compound & case & functional & remark & segregation energy from the same sort of site in bulk NiSi (negative if bound) (most stable site) [eV] \\
\hline
C-for-Si substitution at the (110) twin boundary of MnP-structure NiSi & with 1.47 solute atoms per square nanometre & RPBE & not checked against measurements & -0.51 \\